| crystal | case | theory | remark | kinetic energy of the projectile (at 39.8 fs) [eV] |
|---|---|---|---|---|
| clean Si(100)-p(2×2) with buckled dimers | one impact of a neutral 25 eV F atom, incident along the normal, aimed at a point 0.1 Å from the highest Si atom, on a line that passes 0.10 Å from Si at the top and 1.82 Å from Si 1.4 Å below the top, slab at 0 K, depths below the host's highest atom, negative above it | r²SCAN molecular dynamics | the pseudopotentials make the closest collision's repulsion too low; one trajectory, not a mean | 0.83 |